With r2SCAN on r2SCAN+rVV10 geometries, we obtain for intact adsorbed Ru(acac)3 on bare (110)-oriented molybdenum surface (coverage 0.65 × 10¹⁴ cm⁻²) (remark: partly dissociated, with a bond stretched by over 18%; at best metastable, as a reacted form is lower) a work function with the adsorbate of 3.37 eV.